Simulation summary

| formula | case | functional | remark | Cu 2p3/2 XPS peak position on a Fermi-referenced binding-energy scale calibrated with one measured line [eV] | ΔBE(Cu 2p3/2) vs. the substrate peak [eV] | initial-state contribution to the Cu 2p3/2 core-level shift relative to the substrate peak [eV] | Cu 2p3/2 core-level shift from the substrate line (final-state part only) [eV] |
|---|---|---|---|---|---|---|---|
| bare Cu(111) | surface Cu atom (bonded to H and 9 Cu; level with the adsorbate-free surface's top heavy atom; one of 4 alike) beside the adsorbed product of the step H2 → H* + H* (H2 dissociates at a bond to H), coverage 1.14 per nm² | r2SCAN ΔSCF on r2SCAN+rVV10 geometries | the product may have lower forms | 932.70 | -0.10 | -0.13 | 0.03 |